Simulation summary

r²SCAN predicts that Y3Co2Pt (P4/mmm) has a formation energy of -0.51 eV per atom.
r2SCAN shifted to the HSE06 gap gives Ca2LaAgS4 (P2/m) a calculated onset above band gap of 1.14 eV, an onset of direct absorption at 10 per μm of 3.75 eV, a direct absorption at 589 nm of 0.00 per μm and an efficiency of an ideal solar cell 0.5 μm thick by direct absorption of 2.6 %.
r2SCAN+rVV10 gives BaYbMgAs2 (Cmc21) a quadrupole coupling size (Mg) of 4.99 MHz and a highest NQR line (Mg) of 1.34 MHz.
r2SCAN+rVV10 predicts that La3NTeSe (P2_1/m) has a mean Bader basin volume (La) of 27.4 Å³, a mean Bader basin volume (N) of 16.7 Å³, a mean Bader basin volume (Te) of 47.5 Å³ and a mean Bader basin volume (Se) of 36.0 Å³.
r²SCAN gives MgMnRh2 (P4/mmm) a mean Bader charge (Mg) of 1.58 e, a mean Bader charge (Mn) of 0.82 e and a mean Bader charge (Rh) of -1.20 e.
r2SCAN+U predicts that Li2Mn2OF6 (P-1) has a mean Bader basin volume (Li) of 3.0 Å³, a mean Bader basin volume (Mn) of 7.9 Å³, a mean Bader basin volume (O) of 12.9 Å³ and a mean Bader basin volume (F) of 13.8 Å³.
r2SCAN + spin-orbit coupling gives BaCd(CO3)2 (R-3) a valence spin splitting of 0.00 meV, a valence spin splitting coefficient α of 0.00 eV Å, a conduction spin splitting of 0.00 meV and a conduction spin splitting coefficient α of 0.00 eV Å.
r²SCAN predicts that Sc4CPS2 (P2/m) has a bulk modulus of 115 GPa.
r²SCAN predicts that Hf4Ru3Rh (I4/mmm) (remark: metallic, and in good metals electrons carry most of the heat) has a bulk over shear modulus of 2.42, a longitudinal sound speed of 4.78 km/s, a transverse sound speed of 2.47 km/s, a mean sound speed of 2.76 km/s, a Debye temperature of 320 K and a minimum lattice thermal conductivity of 0.82 W/(m K).
r2SCAN + spin-orbit coupling predicts that Rb3GeCl7 (P4/mbm) has a valence spin splitting of 0.00 meV, a valence spin splitting coefficient α of 0.00 eV Å, a conduction spin splitting of 0.00 meV and a conduction spin splitting coefficient α of 0.00 eV Å.
r²SCAN gives Ni3Zn5 (Cmmm) a mean Bader basin volume (Ni) of 12.5 Å³ and a mean Bader basin volume (Zn) of 11.9 Å³.
r²SCAN predicts that Na5HF4 (R-3m) has an electron effective mass of 0.57 electron masses.